| Crystal | Symmetry | Case | Method | Result |
|---|---|---|---|---|
| TlCuZn10S12 | P3 | - | r2SCANh | E$_{form}$ -0.90 eV atom⁻¹ |
| SrCa2Pb4S7 | C2/m | - | r2SCAN+rVV10 | E$_{form}$ -1.43 eV atom⁻¹ |
| Th$_{2}$As$_{2}$S | Pnma, no. 62 | - | r2SCAN+rVV10 | calculated VBM–CBM gap 0.00 eV |
| La$_{3}$ThW$_{6}$O$_{24}$ | P1, no. 1 | - | HSE06 | calculated density 6.92 g/cm³ |
| Cu$_{3}$Cd$_{2}$Zn$_{2}$GaAl$_{2}$Te$_{8}$Se$_{2}$ | C2, no. 5 | - | r2SCAN | G 24 GPa; Young modulus 62 GPa |
| MnIn$_{4}$As$_{5}$ | I$\bar{4}$, no. 82 | - | r2SCAN | magnetic moment per atom 0.40 μB/atom |
| LiAgBeSiS$_{4}$ | I$\bar{4}$, no. 82 | - | r2SCAN | G 28 GPa; Young modulus 73 GPa |
| Ta7Nb2Au4C6 | P2/m | - | PBEsol | bulk modulus K 241 GPa |
| Cu2MoO4 | I41/amd | - | r2SCAN+U | magnetic moment per atom 0.00 μB/atom |
| TaRuSi | Pnma, no. 62 | (101) slab | r2SCAN | γ$_{surf}$ 2.60 J m⁻² |
| PbSb2O6-type calcium metaantimonate | P$\bar{3}$1m, no. 162 | - | r2SCAN | bulk modulus K 110 GPa |
| Sc$_{2}$Mg$_{13}$Si | P2$_{1}$/m, no. 11 | - | r2SCAN | average volume per atom 22.6 Å³ per atom |